DFT results

orthorhombic Cs₂Pt₃S₄ (cesium platinum sulfide) (space group Fmmm); DFT-PBE; formation enthalpy -0.8 eV atom⁻¹
trigonal BaTa₂O₆ (barium tantalum oxide) (space group P-31m); DFT-r2SCAN; formation enthalpy -3.3 eV atom⁻¹